DFT results

Compound; Space group; System; Theory; Remark; Result
reaction Ti(Cp)* → Ti* + (Cp)* on Si/Ti-terminated C54-TiSi2(131) (axes a < b < c); -; -; r²SCAN+rVV10//rev-vdW-DF2; "the same calculation in rev-vdW-DF2 missed its lab check; a much lower path may exist"; activation barrier from the adsorbed reactant 1.93 eV
am-InGaZnO4; -; "O atom (bonded to 1 In, 1 Ga and 1 Zn; 3.84 Å from the defect) at interstitial H (charge -1; as H on metal; nearest metals In at 1.8 Å, Zn at 2.0 Å, In at 2.2 Å, In at 2.7 Å and Zn at 2.8 Å)"; r2SCAN; "such values missed their lab check; a learned potential made the glass; usually not the lowest form at this charge"; "quadrupole coupling C_Q of ¹⁷O 4.93 MHz; field-gradient asymmetry η 0.50"
amorphous In-Ga-Zn-O (In:Ga:Zn = 10:1:1); -; "In atom (with a share of the trapped electrons; neighbours O at 2.11, 2.14, 2.26 and 2.27 Å; nearest metal In at 3.11 Å; 1.75 Å from the defect) at an O vacancy holding one H (charge -1; as H on metal; the missing O was bonded to 4 In; nearest metals In at 1.7 Å, In at 1.9 Å, In at 2.2 Å, In at 3.1 Å and In at 3.7 Å)"; HSE06 on r²SCAN geometries; "such values missed their lab check, which had only other elements; a learned potential made the glass; it may ionize in a larger cell; metals trap two of the electrons, and in HSE06 such forms are almost never as stable as charge +1"; "quadrupole coupling C_Q of ¹¹⁵In 333 MHz; field-gradient asymmetry η 0.76"
reaction Ru(cyclo[C(C(CH3)2)CHCHC(CH3)CHCH])(chd)* → Ru(chd)* + cyclo[C(C(CH3)2)CHCHC(CH3)CHCH]* on Ru(10-11); -; chd: 1,3-cyclohexadiene; harmonic transition-state theory on rev-vdW-DF2; "this method missed its lab check on barriers; close to its periodic image, so may depend on the cell's size"; "log10 of the forward rate constant in s⁻¹ (200 °C) 5.3; log10 of the forward rate constant in s⁻¹ (300 °C) 6.8; log10 of the forward rate constant in s⁻¹ (400 °C) 7.8; log10 of the backward rate constant in s⁻¹ (300 °C, per site at unit coverages) -1.2"
the aqueous equilibrium [Ru(H2O)6]³⁺ + C5HF6O2⁻ ⇌ [Ru(C5HF6O2)(H2O)4]²⁺ + 2 H2O; -; ligand, in any protonation state: hexafluoroacetylacetonate; LC-ωPBE-D3(BJ)/SMD//B3LYP-D4 with no outer waters; "the same calculation in ωB97M-V/SMD missed its lab check; the method's mean absolute error on like measurements is 8.8 log units"; log10 of the binding constant at 25 °C 14.8
amorphous oxide of In and Zn in the atomic ratio 1:1; -; "Zn atom (with a share of the trapped electrons; neighbours O at 2.00, 2.03 and 2.24 Å; nearest metal Zn at 2.64 Å; 1.71 Å from the defect) at an O vacancy (charge 0; the missing O was bonded to 1 In and 3 Zn; nearest metals Zn at 1.5 Å, Zn at 1.7 Å, Zn at 1.7 Å, Zn at 2.7 Å and In at 3.0 Å)"; r²SCAN ΔSCF; "not checked against measurements; a learned potential made the glass; it may ionize in a larger cell; includes a lasting rearrangement of the glass"; core-level Zn 2p binding-energy shift (relative to its element's mean in the defect-free film) -0.09 eV
gaseous ReI; -; -; ωB97M-V//PBE0-D3(BJ); a ground state's spin is unsure; ground-state spin multiplicity 7
amorphous oxide of Ga and Zn in the atomic ratio 1:2; -; O atom (bonded to 1 Ga and 3 Zn at 1.87 to 2.18 Å), pristine structure from quench run 1; r²SCAN with semicore states; "such values missed their lab check; a learned potential made the glass"; quadrupole coupling C_Q of ¹⁷O 1.64 MHz
amorphous oxide of In and Ga in the atomic ratio 1:5; -; "O atom (bonded to 3 Ga; 2.88 Å from the defect) at interstitial H (charge -1; as H on metal; nearest metals Ga at 1.6 Å, Ga at 2.6 Å, Ga at 3.1 Å, Ga at 3.2 Å and Ga at 3.3 Å)"; LAK on r²SCAN geometries; "such values missed their lab check; a learned potential made the glass; usually not the lowest form at this charge"; quadrupole coupling C_Q of ¹⁷O 5.49 MHz
SiCl4 adsorbed on 4H-SiC(0001), with one H on each top Si atom; -; coverage 1.02 per nm², intact; r²SCAN+rVV10; not checked against measurements; adsorption energy (negative if bound) -0.28 eV
free-standing defect-free H-phase WSe2 monolayer with one Mo adatom, at 6% biaxial tensile strain; -; at the lowest-energy site; r²SCAN+rVV10; -; "distance from the sheet's mid-plane 0.00 Å; Bader charge of Mo 0.87 e; Hirshfeld moment of Mo 0.00 μB; net spin moment 0 μB; shortest Mo-Se distance 2.56 Å; shortest Mo-W distance 2.62 Å"
one Pd atom on free-standing monolayer 1H-MoSe2 with one Mo vacancy; -; where it lands, in a periodic sheet of 80 atoms; HSE06+rVV10 on r²SCAN+rVV10 geometries; -; "highest filled level relative to the vacuum (on the atom's side) -5.43 eV; lowest empty level relative to the vacuum (on the atom's side) -4.41 eV"
Nb_ad on Al-terminated D0_22-Al3Nb(110); -; ideal bulk truncation, energetically most favorable termination; r2SCAN; "this method missed its lab check on pure metals' adatoms; its lowest form is Nb on Al's site plus Al adatom; may include the magnetism of the slab's underside; uses lower magnetic states in which it wasn't relaxed"; "migration barrier (along [-110]) 0.92 eV; activation energy of diffusion, formation plus migration (along [-110], stoichiometric crystal at 300 °C) 3.14 eV; migration barrier counted from the lowest metastable state on its path (along [-110]) 0.48 eV; migration barrier (across [-110]) 1.47 eV; activation energy of diffusion, formation plus migration (across [-110], stoichiometric crystal at 300 °C) 3.70 eV; migration barrier counted from the lowest metastable state on its path (across [-110]) 1.04 eV"
MoF4 adsorbed on the Si-terminated (112) surface of tetragonal MoSi2; -; -; optB88-vdW//rev-vdW-DF2; "the same calculation in rev-vdW-DF2 missed its lab check on binding energies; some starts fell apart, so it may be short-lived"; "harmonic free energy of adsorption at 10 Pa (200 °C) -1.55 eV; harmonic free energy of adsorption at 10 Pa (300 °C) -1.26 eV; harmonic free energy of adsorption at 10 Pa (400 °C) -0.97 eV"
amorphous In-Ga-Zn oxide (In:Ga:Zn = 1:1:2); -; "In atom (neighbours O at 2.09, 2.14, 2.15, 2.24 and 2.27 Å; nearest metal Zn at 2.83 Å; 2.19 Å from the defect) at an O vacancy (charge +1; the missing O was bonded to 1 In, 1 Ga and 2 Zn; nearest metals Zn at 1.8 Å, Ga at 1.9 Å, In at 2.2 Å, Zn at 2.4 Å and In at 3.4 Å)"; LAK on r²SCAN geometries; "a learned potential made the glass; it may ionize in a larger cell; this form is never the stable one in HSE06"; "net s spin on the atom (in its PAW sphere) 0.005 electrons; net p spin on the atom (in its PAW sphere) 0.010 electrons; net d spin on the atom (in its PAW sphere) 0.007 electrons"
amorphous In-Ga-Zn-O (In:Ga:Zn = 1:3:2); -; "O atom (bonded to 1 In and 3 Zn; 2.38 Å from the defect) at interstitial H (charge +1; as a hydroxyl; nearest metals Ga at 2.4 Å, Zn at 2.5 Å, Zn at 2.8 Å, Zn at 2.9 Å and Zn at 2.9 Å)"; LAK on r²SCAN geometries; "such values missed their lab check; a learned potential made the glass; the sign means little, as η is near 1"; quadrupole coupling C_Q of ¹⁷O -1.68 MHz
LaNiSn; Pnma; r2SCAN-relaxed structure, b < c < a; LAK; -; "product ρλ of resistivity and mean free path (constant mean free path, along a) 19.7 ×10⁻¹⁶ Ω m²; product ρλ of resistivity and mean free path (constant mean free path, along b) 21.3 ×10⁻¹⁶ Ω m²; product ρλ of resistivity and mean free path (constant mean free path, along c) 33.0 ×10⁻¹⁶ Ω m²; product ρλ of resistivity and mean free path (constant mean free path, from the conductivity's mean over directions) 23.4 ×10⁻¹⁶ Ω m²"
gaseous Hf(vinyl)(OMe)3; -; name: trimethoxo(vinyl)hafnium; r²SCAN-D4//ωB97X-D3(BJ); not checked against measurements; "vertical ionization energy 8.60 eV; adiabatic ionization energy 7.94 eV"
amorphous Al2O3 surface with an OH density of 7.2 nm⁻²; -; "reaction O-H* + MoO2Cl2 → O-MoO2Cl* + HCl at a full inhibitor layer of butylamine (bound by BuNH2 + OH* → C4H10N* + H2O; 3.6 per nm²), at a gas pressure of 10 Pa, in a 1.11 nm² simulation cell"; transition-state theory on HSE06-D3(BJ)//r²SCAN+rVV10; "not checked against measurements; an unconfirmed saddle; one patch of a glass that a learned potential made; the slab has a lower form; with estimated vibrations"; "Arrhenius activation energy of the reaction from the adsorbed state (400 °C) 0.65 eV; log10 of the rate constant of the reaction from the adsorbed state in s⁻¹ (400 °C) 8.4; log10 of the reverse rate constant in s⁻¹ (400 °C) 11.7; log10 of the reaction probability per collision (400 °C) -1.1"
low quartz (silicon(IV) oxide); -; defect pair of a fluorine-for-oxygen substitution and a carbon-for-silicon substitution (F_O–C_Si), lowest formation energy configuration for each q; DD-r²SCAN; "the supercell may bias an open shell's anisotropy; not checked against measurements"; "slope of the formation energy with tensile biaxial strain in the (001) plane (charge 0) -2 meV/%; slope of the formation energy with tensile strain under uniaxial stress along [100] (charge 0, minimum over orientations) -21 meV/%; slope of the formation energy with tensile strain under uniaxial stress along [100] (charge 0, maximum over orientations) 25 meV/%"
cubic indium monophosphide; F-43m; rhenium-for-indium substitution (Re_In); r²SCAN+rVV10 with HSE06 band edges; -; lowest stable charge 0.00 e
isolated neutral K–Cu atom pair; -; lowest electronic state obtained, classical binary collision, repulsive part of the potential only, energy in the centre-of-mass frame; scalar-relativistic CCSD(T); not checked against measurements; "momentum-transfer cross section (at 100 eV) 3.20 Å²; momentum-transfer cross section (at 300 eV) 1.88 Å²; momentum-transfer cross section (at 1000 eV) 1.00 Å²; momentum-transfer cross section (at 3000 eV) 0.492 Å²"
C substituting for N at the 180° domain wall on (10-10) in wurtzite AlN; -; zigzag inversion domain boundary IDB*, -2% biaxial strain in the basal plane, charge state -1, one defect per 92 Å² of wall area; r²SCAN on r²SCAN+rVV10 geometries; "not checked against measurements; uncorrected for its images' field, which can attract the wall"; "binding energy to the wall (positive if they attract) 0.041 eV; size of its energy difference between the two domains 0.000 eV"
pristine Cu(100); -; ordered monolayer of the phosphonic acid C11H25O3P (R-PO(OH)2 → RPO3H* + ½ H2, R = undecyl), grafting density 3.94 molecules/nm², 1 per simulation cell; rev-vdW-DF2; "this kind of calculation missed its lab check; such changes were mostly too negative"; change in work function on coating -1.32 eV
gas-phase reaction Si(NEt2)(OMe)3 → Si(NHEt)(OMe)3 + C2H4; -; -; transition-state theory on CCSD(T)//PBE0-D3(BJ); not checked against measurements; "log10 of the high-pressure rate constant in s⁻¹ (200 °C) -18.9; log10 of the high-pressure rate constant in s⁻¹ (300 °C) -13.3; log10 of the high-pressure rate constant in s⁻¹ (400 °C) -9.3"
monoclinic hafnium dioxide; P2_1/c; tantalum-for-hafnium substitution (Ta_Hf); DD-RSH-CAM; "spin-orbit coupling matters here, and is left out; less sure for a partly filled d or f shell; a charge may not be stable; this method missed its lab check"; "transition level above valence band (-1/-3) 6.76 eV; transition level below conduction band (-1/-3) 0.02 eV"
reaction Sc(acac)* → Sc(CH3C(O)CHC(CH2)O)* + H* on Sc/Si-terminated ScSi(010) (axes c < a < b); -; acac: acetylacetonate; harmonic transition-state theory on RPBE//rev-vdW-DF2; "the program warned about an electronic state; the barrier may be too low, as DFT didn't follow the whole path"; "log10 of the forward rate constant in s⁻¹ (200 °C) 3.5; log10 of the forward rate constant in s⁻¹ (300 °C) 5.1; log10 of the forward rate constant in s⁻¹ (400 °C) 6.2; log10 of the backward rate constant in s⁻¹ (300 °C, per site at unit coverages) 11.3"
hydroxylated m-ZrO2(-111) (4.5 bridging OH nm⁻²) after exchange of 4.5 OH nm⁻² for Br; -; 1.33 nm² surface cell; RPBE//r²SCAN+rVV10; -; shift of the vacuum level from the unmodified surface (against the potential deep in the slab) 1.61 eV
Si-Cl bond breaking in SiCl(OH)2-Cl (etch species: OH⁻, solvent: water); -; with 3 extra water molecules treated explicitly, 1 mol L⁻¹ etchant, direct pathway involving no adduct; ωB97M-V/C-PCM//B3LYP-D4; this method missed its lab check; "Gibbs energy of the reactant complex relative to the separated reactants (25 °C) -49.8 kJ/mol; Gibbs energy of the transition state relative to the separated reactants (Si-O forms, Si-Cl breaks and 3 H transfers, 25 °C) -2.0 kJ/mol; Gibbs energy of the product complex relative to the separated reactants (25 °C) -146.0 kJ/mol"
formation of 2 CH* from C2H2* on Rh(111) at a precoverage of 3.0 CHC nm⁻²; -; surface cell area 1.01 nm²; r²SCAN+rVV10//rev-vdW-DF2; "the same calculation in rev-vdW-DF2 missed its lab check on clean surfaces' barriers; the slab's lower magnetic state isn't used; the clean surface's value is doubtful"; energy of the transition state less that on the clean surface, both relative to the gas 0.43 eV
β-Si3N4(0001) with 6.0 NH2 and 6.0 NH per nm²; -; "etch step (*N)2(*NH)SnF + H2O(g) → (*N)2SnF(OH)···*NH2 (H2O adding across the Sn-N back bond (to *NH); Sn in place of the reacting Si atom), 1.50 nm² cell"; HSE06-D3(BJ)//r²SCAN+rVV10; r2SCAN+rVV10 missed its lab check on barriers; "activation barrier (from the adsorbed state) 0.60 eV; transition-state energy (relative to the separated reactants) 0.19 eV; reverse barrier 0.94 eV; overall barrier (largest rise from any state to a later one) 0.60 eV"
bare W(110); -; "C atom (bonded to H, N and C, and to W of the surface; one of 2 alike) of intact adsorbed pyrrole, coverage 0.88 per nm²"; r²SCAN+rVV10; -; "bond length C-H 1.08 Å; bond length C-N 1.47 Å; bond length C-C 1.49 Å; bond length C-W (to the surface) 2.19 Å; height above the adsorbate-free surface's top heavy atom 2.1 Å"